Relaxed structures from a DFT study of an O vacancy near the interface of HfO2/SiO2 on Si0.5Ge0.5(001) strained to Si

They can include metastable forms and reference structures, such as a clean host or a free molecule. Learned potentials proposed many of the starting structures, and made any amorphous part.

A reaction's end (FGe40H5Hf33O129Si82), relaxed in r2SCAN:
290
Lattice="10.8885 0 0 0 10.8885 0 1.0953 -0.3708 38.3968" pbc="T T T"
O 2.835 2.753 0.01
O 8.298 8.13 0.05
Si 9.455 9.268 0.133
Si 4.029 3.858 0.159
Si 1.964 7.051 0.241
Si 4.024 9.44 0.224
Si 1.588 1.738 0.27
Si 7.204 6.965 0.338
Si 7.479 1.804 0.427
Si 9.109 3.617 0.432
Si 0.193 8.106 1.436
Si 2.824 0.094 1.495
Si 5.639 2.749 1.541
Ge 5.591 8.225 1.523
Si 8.473 0.043 1.569
Si 3.023 5.49 1.577
Ge 0.063 2.798 1.672
Si 8.299 5.412 1.676
Si 4.241 1.385 2.91
Si 9.747 6.793 2.935
Ge 1.528 9.52 2.883
Ge 7.002 9.604 2.937
Ge 1.54 4.201 2.974
Ge 4.308 6.848 3.029
Ge 9.74 1.325 3.109
Ge 6.918 4.095 3.062
Si 5.571 0.029 4.341
Si 2.901 2.75 4.302
Si 8.368 8.174 4.292
Si 8.346 2.742 4.417
Si 0.157 5.496 4.406
Si 2.909 8.231 4.354
Ge 0.247 -0.042 4.451
Ge 5.627 5.494 4.495
Ge 1.6 1.42 5.807
Ge 6.963 1.366 5.756
Ge 4.175 4.101 5.79
Si 9.708 4.107 5.791
Ge 1.554 6.857 5.756
Ge 7.053 6.886 5.833
Ge 9.658 9.511 5.781
Si 4.256 9.562 5.775
Si 2.938 0.032 7.196
Si 8.339 0.033 7.164
Si 11.043 2.745 7.189
Ge 5.601 2.751 7.175
Si 2.888 5.513 7.185
Si 8.386 5.46 7.204
Si 5.597 8.212 7.195
Ge 11.055 8.178 7.205
Ge 4.253 1.406 8.629
Si 9.678 1.373 8.561
Ge 1.545 4.131 8.568
Ge 6.98 4.122 8.599
Si 4.249 6.828 8.581
Ge 1.542 9.576 8.6
Ge 7.007 9.564 8.584
Ge 9.69 6.825 8.651
Si 10.982 0.004 9.967
Ge 5.67 0.063 10.033
Si 8.323 2.702 9.965
Si 2.933 2.832 9.994
Si 5.577 5.469 9.986
Si 2.913 8.186 9.97
Si 8.341 8.219 10.028
Ge 11.091 5.469 10.058
Ge 1.529 1.397 11.232
Ge 9.621 4.084 11.368
Ge 6.949 6.828 11.377
Ge 4.271 9.549 11.37
Si 9.66 9.564 11.447
Ge 7.02 1.417 11.525
Si 4.285 4.144 11.453
Ge 1.581 6.883 11.465
Si 2.907 0.104 12.627
Ge 11.031 2.679 12.691
Si 8.299 5.472 12.769
Si 11.01 8.213 12.827
Si 8.309 -0.048 12.936
Si 5.612 2.795 12.9
Si 2.991 5.542 12.855
Ge 5.625 8.208 12.866
Ge 1.53 4.116 14.015
Ge 1.594 9.639 14.03
Si 4.226 1.331 14.136
Ge 9.719 1.331 14.231
Si 9.61 6.831 14.163
Ge 6.977 4.199 14.326
Ge 4.248 6.923 14.414
Ge 6.972 9.493 14.48
Si 2.626 2.534 15.341
Si 10.869 5.267 15.342
Si 0.517 0.251 15.481
Si 8.697 3.016 15.493
Si 3.217 8.819 15.547
Si 5.02 10.465 15.522
Si 6.106 6.046 15.63
Si 8.003 7.634 15.739
O 1.549 1.445 15.921
O 9.816 4.135 15.958
H 0.729 5.937 16.428
O 3.151 3.314 16.676
O 8.175 2.248 16.838
H 5.282 0.074 16.904
O 11.12 10.34 16.88
O 2.394 8.719 16.995
O 5.462 5.718 17.129
O 8.664 7.809 17.268
Si 1.184 9.426 17.844
Si 2.692 3.394 18.227
O 6.643 3.706 18.284
Si 7.972 2.765 18.356
O 1.192 4.029 18.381
Si 5.435 4.734 18.384
O 10.098 5.891 18.356
Si 9.694 7.452 18.492
O 11.062 8.317 18.452
O 9.383 3.433 18.806
O 3.951 4.276 18.825
O 2.776 1.933 18.892
Si 10.622 4.491 18.994
O 1.872 10.318 19.007
O 7.491 1.603 19.329
O 5.963 5.639 19.7
H 5.665 6.667 19.709
Si 2.107 0.807 19.843
F 5.345 7.928 19.78
O 8.951 7.708 19.939
O 0.647 1.409 20.245
O 6.746 10.202 20.347
Si 7.61 0.643 20.617
O 10.823 4.718 20.569
O 9.211 0.348 20.738
O 2.98 0.566 21.172
O 7.893 4.447 21.349
Si 6.453 5.113 21.265
Si 10.468 1.091 21.393
Si 9.167 7.981 21.535
Hf 5.971 8.809 21.489
O 5.304 4.077 21.74
O 6.402 6.584 21.914
O 10.354 8.923 21.909
O 7.175 1.305 22.014
O 3.349 5.76 21.988
Hf 9.789 4.486 22.178
O 10.102 2.445 22.278
O 7.811 8.548 22.327
O 9.302 6.566 22.382
O 4.22 8.238 22.383
O 2.865 3.13 22.474
Si 3.915 4.335 22.523
O 1.61 7.691 22.455
O 11.091 0.271 22.644
Si 3.06 7.163 22.74
O 5.327 10.366 22.862
Hf 3.213 0.986 23.102
Hf 0.714 9.211 23.435
O 11.352 4.836 23.48
O 2.587 9.951 23.631
Hf 7.603 6.665 23.709
Hf 6.586 0.847 23.847
O 4.927 1.985 23.916
O 1.649 1.785 24.069
O 6.518 4.987 24.132
O 3.877 4.567 24.175
Hf 10.484 1.515 24.297
O 8.907 4.865 24.281
O 8.465 1.969 24.367
O 3.363 7.144 24.408
Hf 4.5 9.174 24.42
Hf 1.883 3.795 24.506
O 5.917 7.584 24.455
O 11.513 7.798 24.974
O 10.669 10.563 25.049
Hf 10.475 6.014 25.09
O 8.795 7.459 25.137
O 6.295 10.113 25.168
Hf 7.554 3.586 25.339
Hf 5.075 5.883 25.326
O 3.783 0.318 25.376
O 11.04 3.06 25.581
O 1.417 5.451 25.822
O 6.609 1.641 25.865
Hf 4.576 2.182 26.047
O 2.753 2.998 26.236
O 5.633 3.986 26.254
Hf 2.203 7.297 26.334
O 3.747 8.758 26.335
O 6.762 6.228 26.652
O 3.808 6 26.85
O 8.642 9.749 26.86
O 9.82 5.968 26.955
Hf 8.336 7.568 27.129
Hf 10.564 10.397 27.108
Hf 6.855 10.623 27.051
O 1.495 0.754 27.158
O 8.036 3.723 27.236
O 1.313 9.092 27.192
Hf 3.061 10.449 27.213
O 9.968 1.431 27.347
Hf 0.98 2.695 27.487
O 4.727 0.862 27.678
O 6.52 8.798 27.87
Hf 6.553 4.886 28.226
O 1.996 6.889 28.407
O 10.008 7.918 28.359
O 7.303 1.098 28.503
O 10.425 3.883 28.533
Hf 8.914 2.458 28.697
O 2.276 3.773 28.654
O 4.945 3.639 28.778
Hf 3.42 5.452 28.828
O 8.059 6.144 28.893
Hf 9.99 5.824 29.09
O 5.268 6.365 29.179
O 2.811 9.702 29.18
O 10.66 10.312 29.194
Hf 0.874 8.487 29.3
Hf 5.635 1.844 29.525
O 0.965 1.841 29.669
O 7.337 3.433 29.728
Hf 5.798 8.313 29.706
O 5.444 10.467 29.993
O 3.765 1.485 30.222
O 11.111 6.912 30.444
Hf 2.394 2.946 30.528
O 9.315 1.852 30.597
O 2.949 5.089 30.715
O 7.417 8.197 30.683
Hf 3.634 10.341 30.839
Hf 10.935 0.466 30.906
O 9.571 4.643 31.063
O 4.432 8.446 31.205
O 0.962 9.339 31.209
O 5.884 2.482 31.564
Hf 7.962 3.217 31.716
O 1.982 0.837 31.926
O 1.089 3.667 31.976
Si 10.61 4.482 32.281
Si 7.745 8.383 32.253
O 3.532 3.355 32.402
O 7.108 4.902 32.397
O 9.205 7.818 32.518
Hf 11.199 7.846 32.462
O 9.916 0.067 32.6
O 2.425 7.19 32.585
O 7.497 9.927 32.64
Si 4.866 2.579 32.839
Hf 2.546 5.161 32.786
O 7.84 1.681 32.952
O 11.265 5.791 32.95
O 3.246 9.817 33.02
O 6.533 7.566 33.064
Si 8.444 0.222 33.245
O 4.297 1.096 33.218
Si 2.783 0.455 33.314
O 4.756 5.921 33.263
Hf 4.089 7.931 33.273
O 9.79 3.56 33.376
Si 6.406 5.915 33.407
O 5.469 3.304 34.173
O 11.223 8.704 34.254
O 1.955 0.758 34.63
O 2.469 5.181 34.75
O 7.215 5.823 34.823
O 8.294 0.048 34.871
Si 10.007 3.416 35.037
O 3.451 7.599 35.136
O 11.531 2.861 35.385
O 8.807 2.498 35.576
O 9.673 4.9 35.57
O 9.287 7.453 35.567
O 3.51 2.525 35.652
Si 5.137 2.784 35.699
Si 10.785 8.126 35.686
O 6.217 1.552 35.835
Si 1.981 1.937 35.754
Si 8.52 6.041 35.778
Si 2.473 6.44 35.761
Si 7.83 1.228 35.873
O 11.855 6.97 36.054
O 10.838 9.206 36.934
O 5.467 3.783 36.951
O 1.886 1.241 37.216
O 2.895 5.876 37.231
O 7.912 5.95 37.284
O 8.157 0.771 37.379
H 5.722 9.619 37.378
H 10.683 3.663 37.497
O 3.994 7.953 38.208

A reaction's end (FGe40H5Hf33O129Si82), relaxed in r2SCAN:
290
Lattice="10.8885 0 0 0 10.8885 0 1.0953 -0.3708 38.3968" pbc="T T T"
O 2.816 2.74 0.007
O 8.276 8.12 0.051
Si 9.434 9.258 0.142
Si 4.008 3.847 0.166
Si 1.938 7.037 0.244
Si 3.998 9.426 0.229
Si 1.567 1.728 0.268
Si 7.184 6.956 0.343
Si 7.457 1.795 0.428
Si 9.085 3.606 0.438
Si 0.167 8.088 1.441
Si 2.795 0.079 1.497
Si 5.613 2.731 1.543
Ge 5.565 8.209 1.526
Si 8.444 0.03 1.57
Si 2.993 5.474 1.579
Ge 10.927 2.781 1.673
Si 8.271 5.399 1.681
Si 4.213 1.369 2.911
Si 9.719 6.779 2.941
Ge 1.5 9.503 2.885
Ge 6.975 9.59 2.938
Ge 1.512 4.185 2.977
Ge 4.279 6.829 3.03
Ge 9.713 1.307 3.109
Ge 6.889 4.076 3.063
Si 5.54 0.009 4.341
Si 2.871 2.732 4.304
Si 8.338 8.159 4.295
Si 8.315 2.721 4.417
Si 0.127 5.477 4.408
Si 2.879 8.21 4.354
Ge 5.591 5.469 4.495
Ge 0.213 10.824 4.452
Ge 6.932 1.345 5.756
Ge 1.567 1.399 5.803
Ge 4.141 4.079 5.798
Si 9.675 4.086 5.789
Ge 1.524 6.836 5.757
Ge 7.016 6.864 5.823
Si 4.226 9.54 5.772
Ge 9.626 9.492 5.79
Si 2.905 0.008 7.188
Si 8.302 0.012 7.171
Ge 5.569 2.726 7.179
Si 11.007 2.72 7.184
Si 8.348 5.443 7.192
Si 2.848 5.489 7.192
Si 5.559 8.182 7.189
Ge 11.024 8.152 7.211
Ge 4.22 1.371 8.625
Si 9.641 1.358 8.565
Ge 1.5 4.102 8.57
Ge 6.945 4.112 8.591
Si 4.206 6.809 8.585
Ge 9.652 6.794 8.647
Ge 6.973 9.521 8.576
Ge 1.514 9.556 8.597
Ge 5.626 0.004 10.017
Si 10.947 -0.024 9.958
Si 8.293 2.708 9.961
Si 2.892 2.796 9.983
Si 5.538 5.449 9.981
Si 2.868 8.164 9.981
Si 8.31 8.185 10.031
Ge 11.031 5.429 10.063
Ge 1.487 1.366 11.228
Si 4.236 4.117 11.43
Ge 9.571 4.068 11.418
Ge 6.92 6.79 11.381
Ge 4.236 9.511 11.392
Si 9.64 9.53 11.442
Ge 6.987 1.38 11.459
Ge 1.504 6.861 11.455
Si 2.846 0.063 12.63
Ge 11.004 2.642 12.706
Si 5.547 2.705 12.823
Si 2.912 5.51 12.813
Si 8.243 5.466 12.833
Si 8.302 -0.032 12.877
Ge 5.627 8.179 12.879
Si 10.939 8.166 12.866
Ge 1.468 4.111 14.026
Si 4.152 1.318 14.117
Ge 1.568 9.58 14.051
Ge 9.727 1.26 14.252
Ge 6.927 4.007 14.26
Ge 4.17 6.884 14.347
Si 9.499 6.866 14.272
Ge 6.97 9.571 14.415
Si 10.793 5.262 15.346
Si 2.584 2.538 15.352
Si 0.533 0.185 15.537
Si 8.681 2.935 15.496
Si 5.795 5.668 15.52
H 7.109 6.506 15.512
Si 3.255 8.796 15.527
Si 5.006 10.477 15.474
O 1.524 1.427 15.931
O 9.745 4.11 15.946
Si 8.038 8.002 15.978
H 0.691 5.88 16.436
O 3.13 3.308 16.681
H 5.262 0.07 16.861
O 8.19 2.172 16.85
F 6.715 8.11 16.954
O 2.514 8.693 17.012
O 11.223 10.28 16.961
O 5.335 5.538 17.072
O 9.109 8.019 17.239
Si 1.335 9.392 17.903
Si 2.686 3.395 18.24
O 6.57 3.593 18.232
Si 7.931 2.724 18.35
O 1.16 3.981 18.371
Si 5.424 4.707 18.448
O 10.134 5.897 18.378
Si 9.898 7.489 18.551
O 11.32 8.258 18.621
O 9.324 3.447 18.808
O 2.789 1.932 18.899
O 3.916 4.265 18.877
Si 10.602 4.466 18.987
O 2.042 10.3 19.039
O 7.503 1.532 19.326
O 6.018 5.605 19.651
Si 2.165 0.804 19.861
O 9.077 7.74 19.962
O 0.668 1.336 20.233
O 6.761 10.083 20.321
Si 7.623 0.556 20.596
O 10.827 4.677 20.564
O 9.228 0.285 20.743
O 3.032 0.613 21.206
Si 6.458 5.193 21.156
Si 10.482 1.056 21.384
O 7.904 4.531 21.409
Si 9.265 7.994 21.557
Hf 6.073 8.808 21.637
O 5.351 4.156 21.772
O 6.453 6.663 21.863
O 10.429 8.963 21.923
O 7.182 1.205 21.999
O 3.325 5.764 21.994
O 10.098 2.421 22.249
Hf 9.791 4.47 22.166
O 4.222 8.237 22.215
O 9.392 6.582 22.409
O 7.926 8.573 22.387
O 2.913 3.152 22.506
Si 3.956 4.371 22.529
O 1.621 7.705 22.473
O 11.133 0.291 22.658
Si 3.084 7.192 22.699
O 5.474 10.277 22.907
Hf 3.215 1.045 23.127
O 11.36 4.826 23.482
Hf 0.764 9.24 23.451
O 2.657 9.962 23.613
Hf 7.651 6.644 23.673
Hf 6.649 0.852 23.877
O 4.973 1.962 23.915
O 1.656 1.822 24.073
O 3.906 4.607 24.186
O 6.537 5.014 24.151
Hf 10.501 1.544 24.288
O 8.926 4.872 24.286
O 8.476 1.989 24.351
O 3.413 7.213 24.375
O 5.948 7.621 24.383
Hf 1.911 3.835 24.51
Hf 4.508 9.197 24.453
O 11.532 7.831 24.986
Hf 10.495 6.039 25.071
O 8.8 7.462 25.124
O 10.695 10.602 25.056
O 6.281 10.151 25.228
Hf 7.569 3.612 25.347
Hf 5.105 5.929 25.317
O 3.777 0.346 25.387
O 11.059 3.08 25.588
O 1.443 5.485 25.805
O 6.643 1.675 25.884
Hf 4.605 2.204 26.055
O 2.78 3.016 26.234
O 5.651 4.016 26.261
Hf 2.22 7.324 26.34
O 3.776 8.781 26.357
O 6.763 6.273 26.654
O 3.823 6.031 26.839
O 9.85 5.996 26.943
O 8.661 9.772 26.855
Hf 6.877 -0.244 27.094
Hf 8.357 7.589 27.118
Hf 10.58 10.424 27.115
O 1.511 0.778 27.171
O 8.056 3.76 27.241
O 1.337 9.122 27.197
Hf 3.077 10.479 27.231
O 9.979 1.455 27.36
Hf 0.993 2.717 27.486
O 4.748 0.891 27.684
O 6.551 8.815 27.888
Hf 6.565 4.916 28.222
O 2.004 6.908 28.401
O 10.027 7.945 28.354
O 7.322 1.132 28.528
O 10.445 3.913 28.534
O 2.293 3.792 28.648
Hf 8.932 2.494 28.709
O 4.957 3.667 28.777
Hf 3.433 5.471 28.821
O 8.077 6.172 28.879
Hf 10.008 5.853 29.083
O 5.278 6.386 29.177
O 2.821 9.725 29.195
O 10.673 10.335 29.198
Hf 0.886 8.512 29.307
Hf 5.649 1.882 29.534
O 0.972 1.865 29.67
O 7.348 3.466 29.732
Hf 5.811 8.326 29.715
O 5.461 10.485 29.989
O 3.778 1.509 30.222
O 11.122 6.935 30.444
Hf 2.402 2.968 30.526
O 9.329 1.882 30.604
O 2.956 5.113 30.707
O 7.425 8.195 30.693
Hf 3.658 10.365 30.847
Hf 10.945 0.489 30.911
O 9.577 4.67 31.06
O 4.447 8.469 31.214
O 0.958 9.361 31.216
O 5.89 2.511 31.568
Hf 7.971 3.243 31.723
O 1.989 0.858 31.922
O 1.094 3.691 31.971
Si 10.615 4.504 32.278
Si 7.749 8.396 32.263
O 3.536 3.377 32.398
O 7.11 4.926 32.398
O 9.209 7.833 32.529
Hf 11.201 7.868 32.471
O 9.919 0.087 32.599
O 2.428 7.214 32.585
O 7.5 9.945 32.63
Si 4.868 2.602 32.841
Hf 2.55 5.184 32.781
O 7.841 1.699 32.946
O 11.27 5.812 32.949
O 3.251 9.837 33.022
O 6.535 7.586 33.079
Si 8.444 0.24 33.24
O 4.299 1.116 33.21
Si 2.786 0.474 33.312
O 4.755 5.941 33.259
Hf 4.09 7.951 33.284
O 9.79 3.579 33.37
Si 6.405 5.933 33.411
O 5.464 3.324 34.178
O 11.218 8.72 34.263
O 1.949 0.773 34.624
O 2.47 5.191 34.742
O 7.207 5.831 34.828
O 8.289 0.059 34.863
Si 10.003 3.427 35.034
O 3.448 7.605 35.141
O 11.526 2.873 35.381
O 3.503 2.533 35.649
O 8.801 2.507 35.566
O 9.668 4.91 35.568
O 9.279 7.459 35.569
Si 5.129 2.793 35.701
Si 10.777 8.132 35.692
O 6.21 1.561 35.826
Si 1.973 1.947 35.753
Si 8.513 6.046 35.782
Si 2.467 6.444 35.762
Si 7.823 1.237 35.867
O 11.848 6.973 36.047
O 10.826 9.203 36.946
O 5.454 3.782 36.96
O 1.871 1.242 37.209
O 2.878 5.867 37.228
O 7.901 5.945 37.284
O 8.148 0.775 37.37
H 5.697 9.605 37.383
H 10.654 3.649 37.5
O 3.967 7.94 38.212

A reaction's end (FGe40H5Hf33O129Si82), relaxed in r2SCAN:
290
Lattice="10.8885 0 0 0 10.8885 0 1.0953 -0.3708 38.3968" pbc="T T T"
O 2.842 2.749 0.002
O 8.307 8.125 0.048
Si 9.459 9.27 0.141
Si 4.032 3.859 0.163
Si 1.968 7.053 0.245
Si 4.031 9.437 0.229
Si 1.592 1.739 0.271
Si 7.209 6.967 0.346
Si 7.482 1.807 0.43
Si 9.114 3.616 0.436
Si 0.2 8.108 1.441
Si 2.829 0.092 1.496
Si 5.643 2.75 1.545
Ge 5.598 8.226 1.53
Si 8.475 0.043 1.573
Si 3.026 5.489 1.58
Ge 0.07 2.798 1.676
Si 8.306 5.411 1.679
Si 4.249 1.382 2.912
Si 9.756 6.791 2.939
Ge 1.537 9.519 2.888
Ge 7.011 9.602 2.945
Ge 1.548 4.198 2.98
Ge 4.316 6.844 3.033
Ge 9.748 1.322 3.112
Ge 6.927 4.093 3.067
Si 5.58 0.027 4.346
Si 2.911 2.747 4.307
Si 8.378 8.17 4.298
Si 8.355 2.739 4.421
Si 0.167 5.494 4.41
Si 2.92 8.228 4.359
Ge 0.256 -0.044 4.456
Ge 5.636 5.491 4.502
Ge 1.612 1.416 5.812
Ge 6.974 1.363 5.761
Ge 4.187 4.096 5.796
Si 9.719 4.103 5.796
Ge 1.566 6.852 5.76
Ge 7.065 6.882 5.839
Ge 9.669 9.506 5.787
Si 4.268 9.558 5.781
Si 2.951 0.028 7.203
Si 8.351 0.029 7.168
Ge 5.613 2.746 7.182
Si 11.057 2.741 7.194
Si 2.899 5.508 7.191
Si 8.4 5.456 7.21
Si 5.61 8.209 7.201
Ge 11.069 8.172 7.212
Ge 4.268 1.399 8.638
Si 9.693 1.366 8.565
Ge 1.56 4.125 8.576
Ge 6.995 4.116 8.604
Si 4.263 6.823 8.585
Ge 1.558 9.569 8.605
Ge 7.02 9.561 8.59
Ge 9.707 6.819 8.659
Si 10.999 -0.004 9.971
Ge 5.685 0.057 10.045
Si 8.34 2.695 9.969
Si 2.949 2.827 10.003
Si 5.592 5.464 9.988
Si 2.931 8.181 9.978
Si 8.357 8.216 10.032
Ge 11.108 5.462 10.068
Ge 1.547 1.385 11.238
Ge 9.638 4.071 11.375
Ge 6.966 6.823 11.375
Ge 4.289 9.539 11.384
Ge 7.04 1.413 11.534
Si 4.305 4.139 11.46
Ge 1.603 6.875 11.473
Si 9.679 9.558 11.454
Si 2.924 0.097 12.639
Ge 11.049 2.662 12.699
Si 8.313 5.465 12.764
Si 11.027 8.201 12.831
Si 8.33 -0.052 12.944
Si 5.636 2.796 12.91
Si 3.017 5.539 12.866
Ge 5.649 8.195 12.875
Ge 1.553 4.104 14.01
Ge 1.61 9.626 14.038
Si 4.251 1.329 14.142
Si 9.623 6.813 14.157
Ge 9.737 1.322 14.251
Ge 6.998 4.211 14.334
Ge 4.287 6.909 14.431
Ge 7 9.48 14.483
Si 2.649 2.53 15.346
Si 10.893 5.256 15.334
Si 0.542 0.236 15.496
Si 8.713 3.023 15.495
Si 3.246 8.806 15.543
Si 5.046 10.456 15.518
Si 6.114 6.019 15.699
Si 8.056 7.644 15.759
O 1.572 1.435 15.911
O 9.844 4.128 15.971
H 0.778 5.934 16.395
O 3.147 3.295 16.699
O 8.149 2.256 16.823
H 5.303 0.06 16.903
O 11.182 10.344 16.912
O 2.442 8.704 17.002
O 5.365 5.596 17.119
O 8.875 7.959 17.184
Si 1.244 9.418 17.863
Si 2.633 3.364 18.234
F 7.821 5.932 18.215
Si 7.87 2.74 18.339
O 6.427 3.497 18.286
O 10.299 5.939 18.341
O 1.1 3.905 18.351
Si 5.331 4.664 18.43
Si 9.77 7.464 18.471
O 11.132 8.347 18.528
O 9.239 3.51 18.798
O 2.766 1.91 18.912
O 3.821 4.291 18.881
H 7.15 5.965 18.906
Si 10.568 4.471 18.956
O 1.964 10.286 19.029
O 7.525 1.497 19.291
O 5.941 5.548 19.684
Si 2.11 0.783 19.856
O 9.002 7.706 19.928
O 0.616 1.327 20.23
O 6.713 10.068 20.313
O 10.777 4.653 20.544
Si 7.585 0.543 20.579
O 9.181 0.251 20.772
O 2.97 0.585 21.207
Si 6.398 5.138 21.212
Si 10.44 1.035 21.385
O 7.849 4.488 21.417
Si 9.224 7.966 21.518
Hf 6.032 8.8 21.643
O 5.286 4.101 21.789
O 6.402 6.63 21.863
O 10.392 8.927 21.898
O 7.119 1.203 21.972
O 3.293 5.744 21.993
Hf 9.759 4.451 22.151
O 4.181 8.219 22.193
O 10.062 2.4 22.252
O 9.343 6.555 22.377
O 7.889 8.543 22.366
O 2.844 3.134 22.514
Si 3.892 4.345 22.542
O 1.583 7.68 22.469
O 11.096 0.266 22.657
Si 3.049 7.176 22.692
O 5.429 10.267 22.902
Hf 3.162 1.019 23.125
Hf 0.718 9.214 23.437
O 11.316 4.807 23.478
O 2.614 9.936 23.613
Hf 7.622 6.637 23.667
Hf 6.605 0.849 23.859
O 4.921 1.947 23.905
O 1.612 1.794 24.087
O 6.496 5.003 24.135
O 3.856 4.587 24.193
Hf 10.459 1.523 24.289
O 8.432 1.977 24.339
O 8.885 4.867 24.284
O 3.382 7.199 24.367
O 5.914 7.615 24.371
Hf 1.86 3.812 24.517
Hf 4.469 9.187 24.456
O 11.497 7.813 24.98
Hf 10.458 6.022 25.071
O 8.77 7.455 25.116
O 10.651 10.58 25.054
O 6.248 10.146 25.216
Hf 7.53 3.603 25.339
Hf 5.07 5.918 25.309
O 3.741 0.327 25.381
O 11.016 3.063 25.591
O 1.407 5.469 25.803
O 6.602 1.668 25.871
Hf 4.567 2.193 26.047
O 2.74 2.998 26.238
O 5.614 4.007 26.251
Hf 2.186 7.309 26.336
O 3.744 8.765 26.355
O 6.733 6.262 26.642
O 3.791 6.019 26.832
O 9.814 5.987 26.941
O 8.624 9.763 26.852
Hf 6.841 -0.251 27.084
Hf 8.325 7.582 27.113
Hf 10.546 10.408 27.113
O 1.476 0.763 27.169
O 8.021 3.75 27.232
O 1.306 9.108 27.191
Hf 3.043 10.466 27.229
O 9.946 1.44 27.36
Hf 0.962 2.703 27.493
O 4.714 0.881 27.675
O 6.517 8.807 27.88
Hf 6.536 4.909 28.217
O 9.998 7.94 28.346
O 1.974 6.897 28.396
O 7.288 1.126 28.516
O 10.412 3.904 28.53
O 2.262 3.787 28.649
Hf 8.899 2.486 28.703
O 4.93 3.66 28.774
Hf 3.405 5.464 28.819
O 8.046 6.168 28.874
Hf 9.978 5.846 29.081
O 5.252 6.38 29.17
O 2.794 9.715 29.19
O 10.646 10.325 29.198
Hf 0.86 8.504 29.304
Hf 5.622 1.875 29.531
O 0.952 1.858 29.668
O 7.323 3.464 29.728
Hf 5.791 8.32 29.713
O 5.435 10.478 29.983
O 3.753 1.501 30.22
O 11.094 6.929 30.438
Hf 2.382 2.963 30.528
O 9.304 1.875 30.596
O 2.937 5.106 30.706
O 7.407 8.199 30.691
Hf 3.631 10.356 30.843
Hf 10.924 0.482 30.909
O 9.56 4.664 31.059
O 4.426 8.462 31.208
O 0.943 9.355 31.212
O 5.872 2.504 31.563
Hf 7.952 3.239 31.72
O 1.97 0.853 31.924
O 1.077 3.686 31.971
Si 10.599 4.499 32.277
Si 7.734 8.397 32.261
O 3.522 3.373 32.398
O 7.098 4.923 32.399
O 9.195 7.835 32.525
Hf 11.187 7.864 32.471
O 9.903 0.086 32.598
O 2.416 7.208 32.583
O 7.485 9.945 32.634
Si 4.854 2.597 32.84
Hf 2.536 5.18 32.785
O 7.826 1.698 32.946
O 11.256 5.808 32.946
O 3.235 9.833 33.017
O 6.522 7.584 33.076
Si 8.43 0.24 33.244
O 4.286 1.111 33.206
Si 2.772 0.471 33.312
O 4.746 5.938 33.264
Hf 4.079 7.947 33.282
O 9.779 3.576 33.372
Si 6.396 5.932 33.415
O 5.46 3.317 34.173
O 11.215 8.718 34.259
O 1.946 0.772 34.629
O 2.461 5.195 34.745
O 7.206 5.836 34.828
O 8.282 0.062 34.867
Si 10 3.428 35.037
O 3.439 7.611 35.138
O 11.525 2.873 35.38
O 3.503 2.538 35.646
O 8.8 2.509 35.569
O 9.666 4.913 35.566
O 9.279 7.465 35.567
Si 5.13 2.796 35.702
Si 10.776 8.136 35.693
O 6.21 1.563 35.832
Si 1.974 1.95 35.757
Si 8.513 6.052 35.784
Si 2.463 6.448 35.766
Si 7.823 1.239 35.875
O 11.844 6.975 36.05
O 10.837 9.214 36.94
O 5.464 3.793 36.952
O 1.885 1.251 37.215
O 2.887 5.882 37.23
O 7.91 5.956 37.289
O 8.156 0.782 37.377
H 5.731 9.615 37.382
H 10.683 3.659 37.497
O 4.005 7.948 38.206
